DFT results

Compound; Case; Theory; Remark; Isotropic ¹⁷O hyperfine coupling [MHz]; Principal ¹⁷O hyperfine value (smallest in size) [MHz]; Principal ¹⁷O hyperfine value (middle in size) [MHz]; Principal ¹⁷O hyperfine value (largest in size) [MHz]
amorphous Ga₂O₃ (a-Ga₂O₃); "O atom (neighbours Ga at 1.86 Å (which has 4 O), Ga at 1.91 Å (4 O), Ga at 2.06 Å (4 O); 5.71 Å from the defect) at an O vacancy holding one H (charge 0; as H on metal; the missing O was bonded to 3 Ga; nearest metals Ga at 1.5 Å, Ga at 2.0 Å, Ga at 3.0 Å, Ga at 3.2 Å and Ga at 3.3 Å)"; HSE06 on r²SCAN geometries; "not checked against measurements; a learned potential made the glass; this form is never the stable one in HSE06"; -191; -178; -179; -218
amorphous oxide with a metal composition of In:Ga:Zn = 2:1:2; "O atom (neighbours In at 2.05 Å (which has 5 O), In at 2.07 Å (3 O), In at 2.19 Å (5 O); 2.92 Å from the defect) at an O vacancy with one H 3.3 Å away (charge 0; as H on metal; the missing O was bonded to 1 In, 1 Ga and 1 Zn; the metals nearest to the vacant site are In at 1.7 Å, Zn at 2.1 Å, In at 2.2 Å, Ga at 3.4 Å and In at 3.5 Å)"; HSE06 on r²SCAN geometries; "not checked against measurements; a learned potential made the glass; this form is never the stable one in HSE06"; -30.6; -15.0; -15.7; -61.1
amorphous In-Ga-Zn oxide (In:Ga:Zn = 2:3:1); "O atom (neighbours Ga at 1.85 Å (which has 3 O), Ga at 1.92 Å (5 O), In at 2.30 Å (5 O); 2.5 Å from the defect) at an O vacancy with one H 2.3 Å away (charge 0; as H on metal; the missing O was bonded to 2 In and 1 Ga; the metals nearest to the vacant site are Ga at 1.7 Å, In at 1.8 Å, In at 2.5 Å, Ga at 2.9 Å and Zn at 3.1 Å)"; r2SCAN meta-GGA; "not checked against measurements; a learned potential made the glass; this form is never the stable one in HSE06"; -40.4; -33.6; -33.9; -53.6
amorphous ternary oxide containing gallium and zinc in a mole ratio of 2 to 1; "O atom (neighbours Ga at 1.84 Å (which has 4 O), Ga at 1.94 Å (4 O), Zn at 2.08 Å (4 O); 2.67 Å from the defect) at an O vacancy holding two H (charge +1; as H2; the missing O was bonded to 2 Ga and 2 Zn; nearest metals Ga at 2.2 Å, Ga at 2.3 Å, Zn at 2.3 Å, Zn at 2.4 Å and Zn at 3.4 Å)"; r2SCAN meta-GGA; "not checked against measurements; a learned potential made the glass; this form is never the stable one in HSE06"; -71.7; -63.5; -63.6; -88.0
amorphous ternary oxide containing indium and zinc in a mole ratio of 1 to 2; "O atom (neighbours Zn at 1.95 Å (which has 4 O), Zn at 1.99 Å (4 O), Zn at 2.06 Å (4 O), In at 2.22 Å (4 O); 2.88 Å from the defect) at an O vacancy with one H 3.9 Å away (charge 0; as H on metal; the missing O was bonded to 1 In and 3 Zn; the metals nearest to the vacant site are In at 1.9 Å, Zn at 1.9 Å, In at 2.4 Å, In at 2.6 Å and Zn at 3.2 Å)"; LAK on r²SCAN geometries; "not checked against measurements; a learned potential made the glass; it may ionize in a larger cell; this form is never the stable one in HSE06"; -46.2; -36.9; -37.3; -64.5